DFT results

crystal & symmetry & theory & remark & formation energy [eV per atom] & measured \\
\hline
cubic gallium(II) sulfide & Fm$\bar{3}$m & vdW-DF-cx & - & -0.5 & GaS (P63/mmc): formation enthalpy = -209.3 kJ/mol (298 K) \\
tetragonal Al4 Co2 Ir1 Ni1 & P4/mmm & PBEsol & - & -0.7 & - \\
tetragonal Al2 Co1 Ru1 & P4/mmm & PBEsol & - & -0.6 & - \\
PdNiGe2 & Pmn21 & PBEsol & - & -0.4 & - \\
monoclinic Ge3 Mo2 Si5 W2 & Pm & PBE & doubtful: it includes the strain energy of another functional's geometry & -0.2 & - \\
orthorhombic Ag1 O6 Ti2 Y1 & Pmn2$_1$ & PBEsol & - & -2.8 & - \\
hexagonal Mo1 S4 Sn1 & P$\bar{6}$m2 & LDA & - & -0.6 & - \\
rhombohedral Cl6 Fe1 K3 Na1 & R$\bar{3}$m & SCAN & doubtful: it includes the strain energy of another functional's geometry & -1.8 & - \\